Formula  Space group  System  Theory  Nearest-neighbour Mn–P distance, charge state +2 [Å]  Nearest-neighbour Mn–P distance, charge state +1 [Å]  Nearest-neighbour Mn–P distance, charge state 0 [Å]
InAl3P4  #215  interstitial Mn atom, ordered alloy  r2SCAN  2.37  2.43  2.36